Simulation summary

Formula	Symmetry	Method	Width of the transparency window above the lowest plasmon [eV]	Width of the photon-energy range with indefinite permittivity [eV]	Chroma √(a*² + b*²)	Color coordinate L*	a*	CIE b*
Pt-Au-Al compound PtAu2Al6	P-3m1	DFT-r2SCAN	0.00	0.00	60	87	-1	60